formula & space group & method & remark & result \\
\hline
Ru$_{2}$CuAl$_{4}$ & R$\bar{3}$m & DFT (LDA) & doubtful: it includes the strain energy of another functional's geometry & formation energy -0.45 eV per atom \\
ordered InGaSe$_{1.5}$Te$_{1.5}$ & P2/m & rev-vdW-DF2 & - & volume 26.9 Å³ per atom \\
NbWAgCu & Pmm2 & PET-OMat-S (machine-learned potential) & - & formation energy 0.42 eV per atom \\
TlLaIn$_{2}$Cl$_{6}$ & R3 & TASK & - & hole mass (harmonic mean over directions) 2.141 m_e \\